NH(ads) → H(ads) + N(ads) on Rh(111) at 4.0 nm⁻² C precoverage, A = 1.01 nm²
functional: harmonic transition-state theory on rev-vdW-DF2
remark: this method missed its lab check on clean surfaces' barriers; the layer rearranges into a higher form than its reference, and a lower one may exist
log10 of the forward rate constant in s⁻¹ (200 °C): 2.0
log10 of the forward rate constant in s⁻¹ (300 °C): 4.0
log10 of the forward rate constant in s⁻¹ (400 °C): 5.4

L10 silver antimony telluride, r²SCAN geometry
functional: HSE06 + Boltzmann transport with a constant mean free path
remark: the same calculation in r2SCAN missed its lab check; without dispersion, so weakly bound layers or chains may lie too far apart; the lattice has imaginary phonons at 295 K in one or more functionals; the mean Hall coefficient's sign depends on the scattering that is assumed; may not be converged
ordinary weak-field Hall coefficient at 295 K (negative if electron-like) (field along a): 1.34 ×10⁻¹⁰ m³/C
ordinary weak-field Hall coefficient at 295 K (negative if electron-like) (field along c): 1.57 ×10⁻¹⁰ m³/C
ordinary weak-field Hall coefficient at 295 K (negative if electron-like) (averaged over directions): 1.42 ×10⁻¹⁰ m³/C

conversion of RuCl2(CO)3* + SiCl3* to RuCl(CO)3* + SiCl4* on the Ru/Si-terminated (110) slab of RuSi in its CsCl-type phase
functional: rev-vdW-DF2
remark: this method missed its lab check; only an estimate, as no saddle converged; further bonds break past the saddle; the top lies below the separated reactants or products
activation barrier from the separately adsorbed reactants: 0.44 eV

monoclinic (P21/c) Hf0.5Zr0.5O2 with Sb on 6.25% of the cation sites and compensating vacancies on 1.56% of the O sites, stress-free, one quasi-random Hf15Zr15Sb2O63 cell
functional: r2SCAN+rVV10
mean Born effective charge of Sb: 4.40 e
mean Born effective charge of Hf: 5.19 e
mean Born effective charge of Zr: 5.27 e
mean Born effective charge of O: -2.63 e

bare Ru(0001) slab, reaction Ru(PhEt)(Et-chd) → Ru(PhEt)* + Et-chd* (Ru(PhEt)(Et-chd) = (1-ethyl-1,4-cyclohexadiene)(ethylbenzene)ruthenium) at a full inhibitor layer of trimethoxy(propyl)silane (bound by Si(nPr)(OMe)3 → SiC6H15O3* + ½ H2; 1.9 per nm²), less one molecule per cell,, 1.57 nm² slab cell, gas phase at 10 Pa
functional: transition-state theory on optB88-vdW//r2SCAN+rVV10
remark: not checked against measurements; a by-product's leaving isn't counted; an upper limit; with estimated vibrations
log10 of the net rate per site in s⁻¹, ignoring competing reactions (150 °C): 4.2
log10 of the net rate per site in s⁻¹, ignoring competing reactions (250 °C): 4.1
log10 of the net rate per site in s⁻¹, ignoring competing reactions (350 °C): 4.1

TaN (tantalum nitride) [#225], random distribution of Al on the Ta sublattice, 12.0 defects per 100 lattice sites, i.e. 24% of the Ta sublattice
functional: PBEsol
remark: the perfect host distorts too
density of states at the Fermi level: 0.26 states/(eV atom)

methylated amorphous SiO2 (a model of SiOCH), with 2.8 Si-CH3 and 1.4 OH per nm², reaction O-H* + HfCpCl3 → O-Hf(C5H5)Cl2* + HCl (HfCpCl3 = trichloro(cyclopentadienyl)hafnium), 1.45 nm² cell, gas at 10 Pa
functional: transition-state theory on r2SCAN+rVV10
remark: this method missed its lab check on sticking probabilities; one patch of a glass that a learned potential made; the slab may have a lower form
log10 of the net rate per site in s⁻¹, ignoring competing reactions (150 °C): 2.1
log10 of the net rate per site in s⁻¹, ignoring competing reactions (250 °C): 1.4
log10 of the net rate per site in s⁻¹, ignoring competing reactions (350 °C): 0.8
log10 of the net rate per site in s⁻¹, ignoring competing reactions (450 °C): 0.5

Si (silicon), fluorine interstitial, lowest-energy configuration for each charge state
functional: r2SCAN
relaxation volume (charge -1, Fermi level at the valence band top): 5.7 Å³
relaxation volume (charge -1, Fermi level at the conduction band bottom): 8.6 Å³
slope of the formation energy with tensile biaxial strain in the (001) plane (charge -1, Fermi level at the valence band top): -44 meV/%
slope of the formation energy with tensile strain under uniaxial stress along [110] (charge -1, Fermi level at the valence band top): -21 meV/%